Simulation summary

According to LDA+U, Ti2GeO6 (001) [No. 136] (4.4 Å thick film) has an ionization energy of 5.00 eV. According to WC, VLaO4 (001) [No. 88] (11.9 Å thick film) has an ionization energy of 6.61 eV. According to HSE06, a (001)-oriented slab of TiCaF6 (ca. 8 Å thick) has an ionization energy of 11.23 eV. According to r2SCAN, AuK5P2 (11-20) [No. 166] (8.3 Å thick film) has an ionization energy of 2.40 eV. According to HSE12, strontium replacing calcium (Sr_Ca) in a sheet of CaHI (x_Sr = 12.5%) has an ionization energy of 7.39 eV. At the mBEEF level, the (10-10) surface of Rb2AuCl [R-3m] (6.8 Å film) shows an ionization energy of 4.47 eV. At the HSE06 level, BiRaO2I (100) [No. 63] (12.3 Å thick film) shows an ionization energy of 5.81 eV. According to LDA, the (100) surface of Ca2Zr3O8 [C2/m] (15.7 Å film) has an ionization energy of 4.37 eV. At the N12-SX level, a sheet of Hf4Se5Te3 [Pm] (1 layer) (remark: doubtful: this k-mesh is coarse for a metal) shows an ionization energy of 5.16 eV. At the SCAN level, SnCd2Pb2Se5 (11-20) [No. 166] (8.4 Å thick film) shows an ionization energy of 4.85 eV. According to HSE06, Al2InAsSb2 (010) [No. 44] (19.4 Å thick film) has an ionization energy of 5.28 eV. According to LDA, a sheet of Sb4Se3Te3 [Cm] (2 layers) (remark: doubtful) has an ionization energy of 5.28 eV. According to HLE17, Zr2N2S (11-20) [No. 164] (3.6 Å thick film) has an ionization energy of 5.91 eV. According to HSE06, the (100) surface of MgZn4S4Se [Imm2] (5.8 Å film) has an ionization energy of 6.28 eV. At the r2SCAN level, RbCl3 (100) [No. 2] (11.0 Å thick film) shows an ionization energy of 7.16 eV. According to HSE06, a neutral carbon monovacancy (V_C) (site 2 of 2) in a sheet of ZnB2C8N8 (19-site supercell) (remark: doubtful) has an ionization energy of 9.62 eV.